ordered Ta0.5Nb0.5S2 [R3m] ((2,2) superlattice) was studied in LDA, where its N(E) within ~0.4 eV of E_F equals 0.527 states/eV per atom.

Within HSE, RhAuCd2In2 intermetallic [P4/mmm] ((2,2) superlattice) is found to have a N(E) within ~0.4 eV of E_F of 0.396 states/eV per atom.